DFT results

| compound | system | functional | residual misplaced atom count (interstitial, shifted or anti-site) | number of replacement atoms (excluding antisites) | final displacement of the primary knock-on atom [Å] |
|---|---|---|---|---|---|
| Sb2Te3 | primary Te recoil, tetradymite structure, bonded to 3 Sb, 140-atom cell at 0 K, at r2SCAN+rVV10's lattice, kicked about 3° off [000-1], 121° from pointing at a bonded neighbour, on a line that passes 2.2 Å from the Sb atom 4.8 Å ahead, one trajectory after a recoil of 10.9 eV | r2SCAN molecular dynamics | 2 | 0.00 | 2.1 |